A Cd-for-Y substitution (Cd$_\text{Y}$) in YAG (yttrium aluminum garnet) (Ia-3d, #230) was studied in HSE (remark: this charge state isn't settled), where its Cd–O nearest-neighbour bond length for charge +2 equals 2.25 angstrom and its displacement of Cd from the lattice site in charge state +2 equals 0.32 angstrom.
An O atom (bonded to 1 In and 2 Ga; 2.92 Å from the defect) at interstitial H (charge +1; as a hydroxyl; nearest metals In at 2.5 Å, In at 2.7 Å, In at 2.9 Å, In at 3.2 Å and In at 3.3 Å) in a-In-Ga-O (cation ratio In:Ga = 3:1) was studied in r²SCAN (remark: not checked against measurements; a learned potential made the glass; without the cell's charged background, about 0.2 eV higher per unit of positive charge; with the core hole its sign may differ), where its initial-state O 1s binding energy relative to the average for oxygen in the defect-free film equals 0.54 eV and its initial-state chemical shift of the O 1s XPS binding energy from the same atom's defect-free value equals -0.06 eV.
Within LAK on r2SCAN geometries, an O atom (bonded to 1 In and 3 Zn; 2.96 Å from the defect) at an O vacancy holding two H (charge 0; as two H on metals; the missing O was bonded to 1 In, 1 Ga and 2 Zn; nearest metals Ga at 1.6 Å, Zn at 1.9 Å, In at 2.5 Å, Zn at 2.7 Å and Zn at 3.4 Å) in a-In–Ga–Zn–O with cation ratio In:Ga:Zn = 4:2:3 (remark: such values missed their lab check; a learned potential made the glass) is found to have a nuclear quadrupole coupling constant C_Q of ¹⁷O of 1.73 MHz.
The reaction O-H* + Ni(acac)2 → O-Ni(acac)* + Hacac (first ligand exchange) on hydroxylated α-Al2O3(0001), with 15.3 bridging OH per nm² (1.37 nm² cell) was studied in HSE06-D3(BJ)//r2SCAN+rVV10 (remark: not checked against measurements), where its energy of the separated products relative to the separated reactants equals -0.25 eV, its energy of reaction from isolated reactants to isolated products, at the best site identified equals -0.43 eV, its pre-desorption reaction energy, from separated reactants to adsorbed products equals -1.37 eV and its desorption energy of the gas-phase product equals 1.12 eV.
A Mo-for-Sb substitution (Mo$_\text{Sb}$) in stibnite (antimony(III) sulfide) (at the 4c position, 5 × S at ⟨d⟩ = 2.70 Å) was studied in r2SCAN+rVV10, where its Q$_{Bader}$(Mo), q = +3 equals 1.69 e, its Q$_{Bader}$(Mo), q = +2 equals 1.63 e, its Q$_{Bader}$(Mo), q = +1 equals 1.55 e, its Q$_{Bader}$(Mo), q = 0 equals 1.42 e and its Q$_{Bader}$(Mo), q = -2 equals 1.40 e.
Within ωB97M-V/SMD//B3LYP-D4, the fifth transition state in the aqueous cleavage of the Si-Sn bond of SiH2(OH)-SnH3 (a cluster model of SiGeSn) by HF2⁻ (3 further explicit waters, etchant at 1 mol/L, associative path; at this point: 2 H transfers) is found to have a net atomic charge of the silicon centre from intrinsic atomic orbitals of 1.46 e and an IAO-derived partial atomic charge on the Sn being displaced of 0.13 e.
A C-for-O substitution neighboring an Y-for-Hf substitution (C$_\text{O}$–Y$_\text{Hf}$) in monoclinic hafnium dioxide (charge 0, spin 1/2, on the O site with 3 Hf at a mean 2.08 Å, about C1 symmetry, nucleus: O with 3 Hf at 2.04 to 2.13 Å, 2.71 Å from the atom with the most spin) was studied in DD-PBE0 on HSE06 geometries (remark: the sign means little, as η is near 1), where its nuclear quadrupole coupling constant of ¹⁷O equals -0.75 MHz.
Within rev-vdW-DF2, the band of the bend of CH bonded to two C (the 5th highest in wavenumber of 8 such; one mode per cell) at the reacting site after the step O-H* + SiPh(OMe)3 → O-SiPh(OMe)2* + MeOH on α-cristobalite SiO2(101) with 4.9 single silanols per nm² (1.6 nm² cell) (remark: such values missed their lab check in r2SCAN+rVV10; the product may have lower forms) is found to have a wave number (harmonic) of 905 1/cm.
the reaction O2* → 2 O* on Ru(10-15) precovered with 2.4 Me-amd per nm² (1.69 nm² cell, Me-amd: N,N'-dimethylacetamidinate) was studied in RPBE//rev-vdW-DF2 (remark: an adsorbed state may be short-lived; it may split as it lands), where its forward barrier E$_a$,fwd, referenced to the adsorbed reactant equals 0.01 eV.
A free-standing 1.09 nm thick (112) film of NbP (I41md) (10 atomic layers, unlike faces with the top one Nb-terminated, with 3.4 Cl atoms/nm² adsorbed in an ordered layer on the top face) was studied in PBEsol on rescaled r2SCAN geometries (remark: functionals differ widely on its moments), where its maximum atomic magnetic moment equals 0.00 μ_B.
Within r2SCAN on r2SCAN+rVV10 geometries, a surface O atom (bonded to 2 Ti, and to Si of the adsorbate; 0.7 Å below the adsorbate-free surface's top heavy atom) beside intact adsorbed Si(nPr)Cl3 on hydroxylated anatase TiO$_2$(001) surface (4.7 terminal OH/nm²) (adsorbed at a surface density of 0.78 × 10¹⁴ per cm²) (remark: the real surface's full reconstruction is left out) is found to have a ground-state Bader charge of O of -1.45 e and a QTAIM charge of O in the presence of the core hole, including the hole's charge of -0.88 e.
Fe on Ga's site next to Sn on Ga's site in wurtzite GaN (P63mc) (charge +1, spin 5/2, about Cs symmetry, nucleus: Sn with 4 N at 2.03 to 2.04 Å, part of the defect, 3.24 Å from the atom with the most spin) was studied in DD-PBE0 on HSE06 geometries, where its integrated spin magnetization in the atom's Voronoi volume equals 0.008 electrons.
Within PBEsol on r2SCAN geometries, one impact of a neutral 25 eV Cl atom on bare Si(100), with buckled dimers (p(2×2)) (incident along the normal, on a line that passes 1.79 Å from Si at the top and 0.84 Å from Si 1.4 Å below the top, slab at 0 K, at the moment of the greatest force on the projectile) (remark: not checked against measurements; one trajectory, not a mean) is found to have an E$_{pot}$ − E$_{pot}$(slab at rest, projectile at ∞) of 4.59 eV.
Within r²SCAN, the Ru-Cl pair (Ru on Mo's site and Cl on Mo's site) in Mo (molybdenum) (Im-3m, #229) (supercell of 108 sites, pair 3.06 Å apart on sites 2.73 Å apart, no host atom adjacent to both) is found to have a relaxation volume difference ΔΩ$_{rel}$ (pair minus sum of isolated defects) of -0.2 Å^3, a maximum host-atom displacement of 0.08 angstrom, a q$_{Bader}$(Ru) of -0.78 e, a minimum Ru-Mo distance of 2.66 angstrom, a Ru off-site displacement of 0.06 angstrom and a q$_{Bader}$(Cl) of -0.78 e.
Within r²SCAN, Ni on Hf's site in HfSiO4 (I41/amd) (remark: this charge state isn't settled) is found to have a Q$_{Bader}$(Ni), q = 0 of 1.56 e.
Within ωB97M-V/SMD//B3LYP-D4 with no outer waters, the aqueous conversion of [Bi(C2O4)2(H2O)3]⁻ (distorted pentagonal bipyramidal, singlet, ligand bound by 4 carboxyl O) to [Bi(C2O4)2(H2O)]⁻ (square pyramidal, singlet, ligand bound by 4 carboxyl O) (balanced by liquid water; ligand, in any protonation state: oxalate) (remark: not checked against measurements) is found to have a Gibbs energy change under standard-state conditions at 25 °C of -11.5 kJ mol⁻¹.
Ti on the Al site at the coincidence interface between NiAl(110) and Si-terminated 3C-SiC(111) (1 solute per 1.16 nm², 10:14 surface unit cell match, twist angle 10.9°, SiC strain 1.4% and -0.6%) was studied in r²SCAN (remark: not checked against measurements; an idealized interface, with no sites tried inside the SiC), where its ΔE$_{FS}$ of a substitutional solute, bulk NiAl site to NiAl fracture surface (negative if bound) equals -0.24 eV.
Within r2SCAN ΔSCF on HSE06 geometries, a Ga atom (bonded to 4 O at 1.79 to 1.94 Å; 2.4 Å from the defect's centre; 1.1 Å into the amorphous In3GaZn2O8 from the interface) at an O vacancy (charge +2; 0.5 Å into the amorphous In3GaZn2O8 from the interface) in a stack of a-HfO$_2$ on a-In$_3$GaZn$_2$O$_8$ (remark: atoms' shifts narrowly missed their lab check; one small model of the interface; includes a wider rearrangement of the stack) is found to have a Ga 2p core-level shift (CLS) referenced to the same atom in the defect-free cell of 0.50 eV.
An O-for-As substitution neighboring H in an interstitial position (O$_\text{As}$–H$_\text{i}$) in ZB gallium(III) arsenide (charge 0, C3v symmetry, local vibrational mode: the highest of 4, mainly a stretch of Ga-H) was studied in HSE06 at r2SCAN's lattice (remark: the cell may be too small), where its harmonic wavenumber for a supercell of 64 lattice sites with single-k-point sampling equals 2071 1/cm.
An ordered monolayer of the thiol C2H6S (R-SH → RS* + H*, R = ethyl, H* on a surface anion) on bare ZnO(10-10) in the wurtzite structure (2.98 molecules/nm², 1 per cell) was studied in rev-vdW-DF2 (remark: not checked against measurements), where its energy change per molecule on reaction of the gas with the uncoated surface (negative if energy is released) equals -2.01 eV and its grafting energy per unit area from the vapour onto the ungrafted surface (negative = favourable) equals -6.0 eV/nm².
the third transition state for In–As bond cleavage in In(OH)$_2$(H$_2$O)-AsH$_2$ (InAs cluster model) by HF in water (no further explicit waters, etchant at 1 mol/L, a path on which the metal first binds the new group; at this point: In-As breaks) was studied in ωB97M-V/SMD//B3LYP-D4, where its In–As(leaving group) Wiberg bond index equals 0.12, its net atomic charge of the indium centre from intrinsic atomic orbitals equals 1.65 e and its IAO-derived partial atomic charge on the As being displaced equals 0.15 e.
An O atom (neighbours Ga at 1.82 Å (which has 4 O), Ga at 1.86 Å (4 O), Zn at 1.91 Å (3 O); 3.62 Å from the defect) at an O vacancy (charge 0; the missing O was bonded to 2 Ga and 1 Zn; nearest metals Ga at 0.9 Å, Ga at 2.0 Å, Zn at 2.2 Å, Zn at 2.9 Å and Ga at 3.2 Å) in amorphous In-Ga-Zn oxide (In:Ga:Zn = 2:3:1) was studied in r2SCAN with a full core hole (remark: such values missed their lab check; a learned potential made the glass; includes a lasting rearrangement of the glass), where its O K-edge NEXAFS onset shift referenced to the same atom without the defect equals 0.42 eV and its defect-induced shift of the same atom's O K-edge absorption centroid equals -0.11 eV.
Within HSE06 ΔSCF, an O atom (bonded to 1 H at 0.99 Å, 1 Ga at 1.91 Å and 1 Zn at 1.98 Å; bonded to the added H; 1.5 Å into the amorphous InGaZnO4 from the interface) at Fe on Ga's site with added H (charge +1; spin moment 5 μB; 1.6 Å into the amorphous InGaZnO4 from the interface) in a stack of a-Al$_2$O$_3$ on a-InGaZnO$_4$ (remark: atoms' shifts narrowly missed their lab check; one small model of the interface; the mean of any spin-split line) is found to have an O 1s chemical shift from the average binding energy in the bulk-like region of the amorphous InGaZnO$_4$ in the absence of the defect of 1.80 eV.
the reaction H2O* + O* → 2 OH* on Ni-terminated δ-Ni2Si(100) (axes b < a < c) precovered with 15.3 Si per nm² (lateral cell area: 1.05 nm²) was studied in harmonic transition-state theory on r2SCAN+rVV10//rev-vdW-DF2 (remark: the same calculation in rev-vdW-DF2 missed its lab check on clean surfaces' barriers), where its log₁₀(k_−1/s⁻¹), reverse step, per site with θ = 1 for each reacting adsorbate, T = 300 °C equals 10.5.
gaseous Ni(dmae)2 (name: bis(2-dimethylaminoethoxo)nickel) was studied in ωB97M-V//ωB97X-D3(BJ), where its ground-state multiplicity equals 1.
Se on As's site in In3AlAs4 (P-43m) (an ordered alloy, with the pure elements as reservoirs) was studied in r2SCAN+rVV10 with HSE06 band edges (remark: not checked against measurements), where its defect formation energy E^f for a mid-gap Fermi level equals -0.70 eV and its ground-state defect charge for E$_F$ − E$_V$ = E$_g$/2 equals 1 e.
An Al atom (bonded to 5 O at 1.78 to 1.89 Å; 1.7 Å from the defect's centre; 4.2 Å into the amorphous Al2O3 from the interface at the Ga face (0001) of Al0.25Ga0.75N) at an O vacancy (charge +2; 2.7 Å into the amorphous Al2O3 from the interface at the Ga face (0001) of Al0.25Ga0.75N) in a stack of Al2O3 on Al0.25Ga0.75N(0001) was studied in PBEsol ΔSCF on HSE06 geometries (remark: atoms' shifts narrowly missed their lab check; one small model of the interface; the glass has partly ordered; the frozen core made Al's shifts 12% off in test molecules), where its Al 2p core-level shift (CLS) referenced to the same atom in the defect-free cell equals 1.38 eV, its Al 2p core-level shift in the initial-state approximation, with respect to the same atom in the absence of the defect equals 1.37 eV and its final-state (screening) contribution to the Al 2p binding energy shift relative to the same atom in the defect-free structure equals 0.01 eV.
aqueous [Ce(H3SiO4)2(H2O)6]⁺ (square antiprismatic, doublet, ligand bound by 2 O, protonated at O ×6; ligand, in any protonation state: silicate) was studied in B3LYP-D4/C-PCM with no outer waters, where its O-H bond distance (most positive H) equals 0.969 angstrom, its E$_{ZPE}$ equals 623.3 kJ mol⁻¹ and its CN of Ce equals 8.
Within r2SCAN molecular dynamics, one impact of a neutral 15 eV Ar atom on clean β-Si$_3$N$_4$ (0001) surface after reconstruction (normal incidence, aimed 0.1 Å from the highest Si atom, along a line passing 0.10 Å from Si 0.6 Å below the top and 1.66 Å from N at the top, slab at 0 K, depths measured down from the host's highest atom, negative above it) (remark: one trajectory, not a mean) is found to have a potential energy change at 1.3 fs of -0.02 eV, a potential energy change at 8.9 fs of 0.05 eV, a potential energy change at 16.6 fs of 0.75 eV, a potential energy change at 24.8 fs of 4.09 eV, a potential energy change at 30.9 fs of 9.14 eV and a potential energy change at 47.2 fs of 7.54 eV.
Within HSE06-D3(BJ)//r2SCAN+rVV10, the etch step (*Si)GeCl3 → *SiCl + GeCl2(g) (GeCl2 leaving; once the site has reacted with 2 Cl2) on Si0.5Ge0.5(100)-(2×1), with one Cl on each dimer atom (at the Ge that starts bonded to Cl at 2.18, Cl at 2.18, Cl at 2.20, Cl at 2.77 and Si at 2.53 Å, whose 2.18 Å bond breaks, whose 2.53 Å bond breaks, 1.22 nm² cell) (remark: not checked against measurements; includes the strain of a crowded layer; may include the relief of strain in an etched pit; one random arrangement of the alloy; other bonds change too) is found to have a ΔE$_{rxn}$ to the adsorbed (pre-desorption) products of -0.57 eV.
Within r2SCAN+rVV10, Mg,Ta co-doped antipolar orthorhombic Pbca Hf$_{0.5}$Zr$_{0.5}$O$_2$ with 3.12% Mg and 6.25% Ta on the cation sites (relaxed lattice parameters and positions (zero stress), one Zr$_{15}$Hf$_{14}$Ta$_2$MgO$_{64}$ SQS, no configurational averaging) (remark: not checked against measurements) is found to have a shortest axis of the pseudocubic unit cell of 4.999 angstrom, a length of the middle pseudocubic axis of 5.056 angstrom and a pseudocubic long-axis length of 5.227 angstrom.
Within PBEsol (partly with r2SCAN force constants) + T-matrix and Boltzmann transport, a Rh-for-Ga substitution (Rh$_\text{Ga}$) in beta-gallia (C2/m, #12) (octahedral Ga site, neutral charge state, defect concentration 1 × 10²⁰ cm⁻³, directionally averaged) (remark: the same calculation in r2SCAN missed its lab check) is found to have a 200 K lattice thermal conductivity of 26.9 W/mK, a 400 K lattice thermal conductivity of 11.8 W/mK and a 600 K lattice thermal conductivity of 7.69 W/mK.